formation of Co(CH$_2$CHCH$_2$)(C$_2$H$_5$)I(CO)$_2$ from Co(CH$_2$CHCH$_2$)(CO)$_2$ and CH$_3$CH$_2$I by gas-phase oxidative addition; transition-state theory with Eckart tunneling on PW6B95-D3(BJ)//ωB97X-D3(BJ) (remark: the same calculation in ωB97M-V missed its lab check on rates; may be far slower at low pressure; backside and radical paths weren't searched); log10 of the high-pressure-limit rate constant (cm³ molecule⁻¹ s⁻¹) at 100 °C: -31.7; log10 of the high-pressure-limit rate constant (cm³ molecule⁻¹ s⁻¹) at 200 °C: -28.3; log10 of the high-pressure-limit rate constant (cm³ molecule⁻¹ s⁻¹) at 300 °C: -26.0; log10 of the high-pressure-limit rate constant (cm³ molecule⁻¹ s⁻¹) at 400 °C: -24.4
the gas-phase ligand exchange Co(acac)2 + AlH(CH3)2 → CoH(acac) + Al(acac)(CH3)2, acac: acetylacetonate; transition-state theory with Eckart tunneling on ωB97M-V//ωB97X-D3(BJ) (remark: not checked against measurements; in ωB97M-V at 300 °C it's limited by collisions, so only an upper bound; overstated, as the saddle lies below the reactants); log10 of the high-pressure-limit rate constant (cm³ molecule⁻¹ s⁻¹) at 100 °C: -9.5; log10 of the high-pressure-limit rate constant (cm³ molecule⁻¹ s⁻¹) at 200 °C: -9.4; log10 of the high-pressure-limit rate constant (cm³ molecule⁻¹ s⁻¹) at 300 °C: -9.4; log10 of the high-pressure-limit rate constant (cm³ molecule⁻¹ s⁻¹) at 400 °C: -9.5
vapor-phase conversion of Si(CH$_2$CH$_3$)$_2$(CH$_3$)$_2$ and Zn(C$_2$H$_5$)$_2$ into Si(CH$_2$CH$_3$)$_3$(CH$_3$) and Zn(C$_2$H$_5$)(CH$_3$) by exchange of ligands; transition-state theory with Eckart tunneling on PBE0-D3(BJ)//ωB97X-D3(BJ) (remark: not checked against measurements); log10 of the high-pressure-limit rate constant (cm³ molecule⁻¹ s⁻¹) at 100 °C: -46.4; log10 of the high-pressure-limit rate constant (cm³ molecule⁻¹ s⁻¹) at 200 °C: -40.2; log10 of the high-pressure-limit rate constant (cm³ molecule⁻¹ s⁻¹) at 300 °C: -36.1; log10 of the high-pressure-limit rate constant (cm³ molecule⁻¹ s⁻¹) at 400 °C: -33.1
bimolecular gas-phase abstraction step GeH3 + AlCl3 → GeH3Cl + AlCl2; transition-state theory with Eckart tunneling on ωB97M-V//ωB97X-D3(BJ); log10 of the high-pressure-limit rate constant (cm³ molecule⁻¹ s⁻¹) at 100 °C: -24.8; log10 of the high-pressure-limit rate constant (cm³ molecule⁻¹ s⁻¹) at 200 °C: -22.2; log10 of the high-pressure-limit rate constant (cm³ molecule⁻¹ s⁻¹) at 300 °C: -20.5; log10 of the high-pressure-limit rate constant (cm³ molecule⁻¹ s⁻¹) at 400 °C: -19.2
gas-phase formation of Ru(HCOO)Cl3 and HCl from RuCl4 and HCOOH by protonolysis; transition-state theory with Eckart tunneling on PW6B95-D3(BJ)//ωB97X-D3(BJ) (remark: the same calculation in ωB97M-V missed its lab check on rates; a ground state's spin is unsure; needs a change of spin, so may be far slower; another path, which needs no crossing of spins, may set the rate); log10(k$_∞$/cm³ molecule⁻¹ s⁻¹) at 100 °C on the triplet surface: -18.0; log10(k$_∞$/cm³ molecule⁻¹ s⁻¹) at 200 °C on the triplet surface: -17.1; log10(k$_∞$/cm³ molecule⁻¹ s⁻¹) at 300 °C on the triplet surface: -16.4; log10(k$_∞$/cm³ molecule⁻¹ s⁻¹) at 400 °C on the triplet surface: -15.9
gas-phase ligand exchange MoCp2Cl2 + AlCl3 → MoCpCl3 + AlCpCl2; transition-state theory with Eckart tunneling on PW6B95-D3(BJ)//ωB97X-D3(BJ) (remark: not checked against measurements; one step's saddle wasn't found in DFT; needs a change of spin, so may be far slower; another path, which needs no crossing of spins, may set the rate; the pair may be trapped as a complex); log10(k$_∞$/cm³ molecule⁻¹ s⁻¹) at 100 °C on the triplet surface: -23.3; log10(k$_∞$/cm³ molecule⁻¹ s⁻¹) at 200 °C on the triplet surface: -21.5; log10(k$_∞$/cm³ molecule⁻¹ s⁻¹) at 300 °C on the triplet surface: -20.3; log10(k$_∞$/cm³ molecule⁻¹ s⁻¹) at 400 °C on the triplet surface: -19.4
gas-phase reaction HfCp2Cl2 + cyclo[NHSiH2NHSiH2] → Hf(NHSiH2NHSiH2(cyclo[CHCHCHCHCH]))CpCl2, second reactant: a molecular model of a silazane ring of two Si; surface modeled: silicon nitride; transition-state theory with Eckart tunneling on PBE0-D3(BJ)//ωB97X-D3(BJ) (remark: not checked against measurements; another of the model's groups binds in the highest saddle, which may lie too low; a structure keeps a stray imaginary mode; part of the path wasn't followed, so the barrier may be higher); log10 of the high-pressure-limit rate constant (cm³ molecule⁻¹ s⁻¹) at 100 °C: -25.8; log10 of the high-pressure-limit rate constant (cm³ molecule⁻¹ s⁻¹) at 200 °C: -23.8; log10 of the high-pressure-limit rate constant (cm³ molecule⁻¹ s⁻¹) at 300 °C: -22.5; log10 of the high-pressure-limit rate constant (cm³ molecule⁻¹ s⁻¹) at 400 °C: -21.5
the gas-phase oxygen transfer Rh(EtCp) + N2O → RhO(EtCp) + N2; transition-state theory with Eckart tunneling on ωB97M-V//ωB97X-D3(BJ) (remark: this method missed its lab check on rates; needs a change of spin, so may be far slower; overstated, as the saddle lies below the reactants; a far lower saddle may exist); log10(k$_∞$/cm³ molecule⁻¹ s⁻¹) at 100 °C on the triplet surface: -9.5; log10(k$_∞$/cm³ molecule⁻¹ s⁻¹) at 200 °C on the triplet surface: -10.0; log10(k$_∞$/cm³ molecule⁻¹ s⁻¹) at 300 °C on the triplet surface: -10.5; log10(k$_∞$/cm³ molecule⁻¹ s⁻¹) at 400 °C on the triplet surface: -11.0